Within PBE0-D3(BJ)//ωB97X-D3(BJ), gaseous Ni(CH2CHCH2)(CH3CH2O) is found to have an energy of the triplet relative to the singlet of 29.2 kJ/mol. Within ωB97M-V//ωB97X-D3(BJ), gaseous Ir(CH3N(CH3)NH)Cl2 (remark: strong spin-orbit coupling is left out) is found to have an energy of the triplet relative to the singlet of 17.9 kJ/mol. Within r2SCAN-D4//ωB97X-D3(BJ), gaseous Ru(cyclo[CHCHCHCHN])(Si(OH)3) is found to have an energy of the triplet relative to the singlet of 54.1 kJ/mol.